DFT results

1. tetragonal Ru2CuAl3 (P4/mmm): r2SCAN (remark: without LO-TO splitting) highest zone-center phonon frequency 390 cm-1